Computed values

According to r2SCAN, Sn diffusion via vacancies in TaN (tantalum mononitride) in P-6m2, no. 187 (substituting for N, as a complex with a vacant N site) (remark: a structure wasn't relaxed in its final electronic state) has a q_Bader(Sn) at the transition state of -0.75 e, a m_Sn at the TS of 0 μB, a relaxation volume at the saddle point of 23.7 Å³, a closest Sn-Ta contact in the saddle-point configuration of 2.42 Å and a closest Sn-N contact in the saddle-point configuration of 2.94 Å.